Computed values

We ran hybrid DFT (HSE06) on interstitial Si near the interface of HfO2/SiO2 on Si(001) (2.5 Å into the amorphous HfO2 from interface 2, the first interface of SiO2 with HfO2, bonded to 1 Hf + 3 O at charge +2, bonded to 1 Hf + 3 O at charge 0) (remark: one site in one model; shallow levels aren't counted; includes a wider rearrangement of the stack) and found that its stable charge across the gap of Si is 2 e.
When O_i close to the Si(001)–Si2N2O boundary (0.6 Å into the Si from interface 2, bonded to 2 Si at charge 0, bonded to 2 Si at charge -2) is calculated with TASK (remark: one site in one model; shallow levels aren't counted; the defect moves or rebonds away from this site), the stable charge across the gap of Si is 0.00 e.
We ran hybrid DFT (HSE06) on near-interface B_Si in the SiO2/Si(001) system (depth in Si = 7.8 Å, relative to interface 1) (remark: one site in one model; shallow levels aren't counted) and found that its stable charge across the gap of Si is -1 e.
We ran HISS on V_O near the Si4O5N2/Si(001) interface (within a-Si4O5N2, 4.8 Å beyond interface 2, first shell of 2 Si) (remark: one site in one model; shallow levels aren't counted) and found that its stable charge across the gap of Si is 0.00 e.